Formula  Symmetry  Case  Theory  Remark  C_Q(¹¹⁵In) [MHz]  Local spin population from Voronoi analysis [electrons]
InGaZnO4  P2/m  W on In's site, Ga and Zn ordered in rows, charge +1, spin 1, on the In site with 6 O at a mean 2.19 Å, about C2h symmetry, nucleus: In with 6 O at 2.14 to 2.24 Å, 3.33 Å from the atom with the most spin, mean of 4 alike  PBEsol on HSE06 geometries  sensitive to the k-mesh  148  0.028
cubic In2O3  -  nearest-neighbor V_In–N_O pair, charge 0, spin 1, on the In site with 6 O at a mean 2.19 Å, about C1 symmetry, nucleus: In with 5 O at 2.09 to 2.18 Å, 3.47 Å from the atom with the most spin  r2SCAN on HSE06 geometries  -  307  0.010
monoclinic HfO2  -  nearest-neighbor N_O–In_Hf pair, charge +3, spin 1/2, on the O site with 3 Hf at a mean 2.08 Å, about C1 symmetry, nucleus: In with 6 O at 2.07 to 2.26 Å, part of the defect, 2.93 Å from the atom with the most spin  DD-PBE0 on HSE06 geometries  -  141  -0.001